Simulation summary

According to r2SCAN, GaSb (F-43m) with Si on 1.56% of the Sb sites (2.7×10²⁰ cm⁻³) (periodic array of neutral dopants, at the undoped r2SCAN+rVV10 lattice, site symmetry -43m) (remark: not checked against measurements) has a mean nearest-neighbor distance of Si of 2.420 Å, a displacement of Si from the lattice site of 0.00 Å and a mean nearest-neighbor distance of the replaced atom in the undoped host of 2.643 Å.